DFT results

Compound  Symmetry  System  Method  Remark  Result
MgV4S8  F-43m  (001)-oriented surface, 9.7 Å thick layer  r2SCAN  -  theoretical VBM–CBM gap 0.5 eV
MgZnMo2N4  P-3m1  neutral N monovacancy (V_N) (next to 3 Mg and 3 Mo), 32-site supercell, all Δμ = 0 relative to the elemental phases  PBEsol  -  formation enthalpy 3.6 eV
YIrAl4Si2  P4/mmm  Zn-for-Al substitution (Zn_Al), sublattice concentration 1/16  HSE06  doubtful: it includes the strain energy of another functional's geometry  substitution energy E_sub 0.4 eV
Rb2Cu2ZrS4  P-1  Sr-for-Rb substitution (Sr_Rb), sublattice concentration 1/6  r2SCAN+SOC  -  substitution energy E_sub -0.6 eV